First-principles data

Compound  Case  Functional  Remark  Result
hydroxylated anatase TiO2(001) surface (4.7 terminal OH/nm²)  N atom (bonded to 3 C; one of 2 alike) of intact adsorbed 1,3-dimethylimidazol-2-ylidene, coverage 0.78 per nm²  PBEsol ΔSCF on r2SCAN+rVV10 geometries  not checked against measurements; the real surface's full reconstruction is left out; at best metastable, as a reacted form is lower  N 1s XPS shift relative to N bonded to 3 C in IMe vapor 0.50 eV
bare monoclinic HfO2(-111)  N atom (bonded to 3 F, and to Hf of the surface) of intact adsorbed NF3, coverage 0.76 per nm²  PBEsol ΔSCF on r2SCAN+rVV10 geometries  not checked against measurements; at best metastable, as a reacted form is lower; less sure, as electrons probably drifted into a level that the hole pulls down  ΔE_B(N 1s) relative to N bound to 3 F in NF3(g) -1.63 eV
bare InP(110)  N atom (in H3N2; bonded to 2 H and N, and to In of the surface) of the adsorbed product of the step N2H4 → NHNH2* + H* (N2H4 dissociates at a bond to H), coverage 0.68 per nm²  HSE06 ΔSCF on r2SCAN+rVV10 geometries  not checked against measurements; the product may have lower forms  ΔE_B(N 1s) relative to N coordinated by 2 H and one N in N2H4 gas -1.12 eV
amorphous InGaZnO4 surface with OH at an areal density of 6.9 nm⁻²  N atom (bonded to 2 C and Zr; accepting an H bond from O) of intact adsorbed ZrCp(NMe2)3, coverage 0.86 per nm²  r2SCAN ΔSCF on r2SCAN+rVV10 geometries  not checked against measurements; one small patch, and a learned potential made the glass; the surface is metastable, as it has a lower form; at best metastable, as a reacted form is lower  N 1s core-level binding-energy shift relative to N bonded to 2 C and Zr in gaseous ZrCp(NMe2)3, averaged over 3 such atoms -0.20 eV; initial-state part of the N 1s shift (relative to N bonded to 2 C and Zr in gaseous ZrCp(NMe2)3, a mean over 3 such atoms) 0.98 eV; final-state (screening) part of the N 1s shift (relative to N bonded to 2 C and Zr in gaseous ZrCp(NMe2)3, a mean over 3 such atoms) -1.18 eV
Si3N4/Al0.25Ga0.75N (polar faces)  N atom (bonded to 2 Si at 1.66 to 1.71 Å with an angle of 151°; 2.8 Å from the defect's centre; 1.4 Å into the amorphous Si3N4 from the interface at the N face (000-1) of Al0.25Ga0.75N) at an N dangling bond (backed by two Ga and one Al) (charge -1; 0.7 Å into the Al0.25Ga0.75N from the interface at the N face (000-1) of Al0.25Ga0.75N) in a stack  PBEsol ΔSCF on HSE06 geometries  atoms' shifts narrowly missed their lab check; one small model of the interface; the defect has rebonded away from its first site; includes this model's interface dipole  shift in the nitrogen 1s core-electron binding energy from its mean inside the pristine Al0.25Ga0.75N -1.65 eV; initial-state part of ΔE_B(N 1s) w.r.t. the mean E_B of interior sites in Al0.25Ga0.75N with the defect absent -1.94 eV; total N 1s BE shift minus its initial-state part (ref. mean line inside defect-free Al0.25Ga0.75N) 0.29 eV
Al2O3-covered GaN(0001)  N atom (bonded to 3 Ga at 1.84 to 1.85 Å; 2.2 Å from the defect's centre; 6.3 Å into the GaN from the interface at the N face (000-1) of GaN) at a Ga vacancy (charge -2; spin moment 1 μB; 4.2 Å into the GaN from the interface at the N face (000-1) of GaN) in a stack  r2SCAN ΔSCF on HSE06 geometries  atoms' shifts narrowly missed their lab check; one small model of the interface; the glass has partly ordered; the mean of any spin-split line  shift in the nitrogen 1s core-electron binding energy from its mean inside the pristine GaN -2.07 eV
bare GaAs(110)  N atom (bonded to 2 C and Sn; one of 2 alike) of intact adsorbed Sn(NMe2)4, coverage 0.74 per nm²  r2SCAN ΔSCF on r2SCAN+rVV10 geometries  not checked against measurements; partly dissociated, with a bond stretched by over 18%  XPS chemical shift of N 1s relative to nitrogen bonded to 2 C and Sn in gaseous tetrakis(dimethylamino)tin -0.84 eV; N 1s core-electron binding-energy shift excluding final-state relaxation, relative to N coordinated by 2 C and Sn in gas-phase Sn(NMe₂)₄ 0.83 eV; screening contribution to the N 1s binding-energy shift relative to N bonded to 2 C and Sn in tetrakis(dimethylamido)tin vapour -1.67 eV
hydroxylated β-Ga2O3(010) at a terminal OH coverage of 5.8 nm⁻² and a bridging OH coverage of 5.8 nm⁻²  N atom (in C8H26HfN4; bonded to H, 2 C and Hf; donating an H bond to O; one of 2 alike) of reacted Hf(NMe2)4 (turned into C8H26HfN4 (with H2 from the slab, on O)), coverage 0.73 per nm²  r2SCAN ΔSCF on r2SCAN+rVV10 geometries  not checked against measurements; other products may be lower  N 1s ΔBE (ref.: N bound to 2 C and 1 Hf in gaseous Hf[N(CH3)2]4) 1.73 eV; N 1s binding-energy shift excluding final-state relaxation (reference: N bonded to 2 C and Hf in the gas-phase Hf(NMe2)4 precursor) 2.22 eV; screening component of ΔE_B(N 1s) vs. N bound to 2 C and Hf in TDMAH vapor -0.49 eV
Al0.25Ga0.75N grown pseudomorphically on GaN(0001)  N atom (bonded to 3 Ga at 1.91 to 1.95 Å and 1 Al at 1.92 Å; 2.3 Å from the defect's centre; 6.1 Å into the Al0.25Ga0.75N from the interface at the Ga face (0001) of GaN) at interstitial H (charge -1; 4.8 Å into the Al0.25Ga0.75N from the interface at the Ga face (0001) of GaN) in a stack  PBEsol ΔSCF on HSE06 geometries  atoms' shifts narrowly missed their lab check; one small model of the interface; the alloy is an ordered stand-in  N 1s BE shift vs. the same atom without the defect -0.50 eV; N 1s binding-energy shift excluding final-state screening, vs. the same atom with no defect -0.46 eV; ΔE_B^final(N 1s), screening term only, vs. the same atom without the defect -0.04 eV
Mo(110) surface with a 1/2 ML (2×1) oxygen overlayer in threefold sites  N atom (in C3H8N; bonded to 2 C, and to 2 Mo of the surface) of reacted Zr(NEtMe)4 (split into C9H24N3Zr (on Mo and O) and C3H8N (on Mo)), coverage 0.55 per nm²  r2SCAN ΔSCF on r2SCAN+rVV10 geometries  not checked against measurements; other products may be lower  core-level N 1s binding-energy shift (relative to N bonded to 2 C and Zr in gaseous Zr(NEtMe)4, after adding the adsorbate-free surface's work function) 0.55 eV; initial-state part of the N 1s shift (relative to N bonded to 2 C and Zr in gaseous Zr(NEtMe)4, after adding the adsorbate-free surface's work function) 2.81 eV; final-state (screening) part of the N 1s shift (relative to N bonded to 2 C and Zr in gaseous Zr(NEtMe)4, after adding the adsorbate-free surface's work function) -2.26 eV
bare C54-TiSi2(001)  N atom (bonded to 2 C and Hf) of intact adsorbed HfCp(NMe2)3, coverage 0.64 per nm²  r2SCAN ΔSCF on r2SCAN+rVV10 geometries  not checked against measurements; the thin slab distorts; the surface is metastable, as it has a lower form; partly dissociated, with a bond stretched by over 18%; at best metastable, as a reacted form is lower; the hole is probably overscreened in this small cell; a charge-transfer final state, so the main line may lie higher  core-level N 1s binding-energy shift (relative to N bonded to 2 C and Hf in gaseous HfCp(NMe2)3, a mean over 3 such atoms, after adding the adsorbate-free surface's work function) -1.01 eV; final-state (screening) part of the N 1s shift (relative to N bonded to 2 C and Hf in gaseous HfCp(NMe2)3, a mean over 3 such atoms, after adding the adsorbate-free surface's work function) -1.68 eV
amorphous SiO2 with 4.1 F atoms/nm²  N atom (bonded to 2 C and Hf; one of 3 alike) of intact adsorbed Hf(NEt2)4, coverage 0.69 per nm²  HSE06 ΔSCF on r2SCAN+rVV10 geometries  not checked against measurements; one small patch, and a learned potential made the glass; the surface is metastable, as it has a lower form  ΔBE(N 1s) relative to N bonded to 2 C and Hf in Hf(NEt2)4(g) 0.63 eV